Computed values

crystal; symmetry; case; functional; remark; kink formation energy (of one of its two sorts of kink) [meV]
cubic Ta; Im-3m; step kink (step edge ∥ [1-11]) on the (110) surface, using the kinked (11 7 -2) surface without reconstruction, kink separation 7.6 Å, terraces of width 9.0 Å; GGA-PBEsol; "not checked against measurements; not converged with the slab's thickness or the k-mesh; depends on the convention for the step's length, here its perpendicular projection"; 111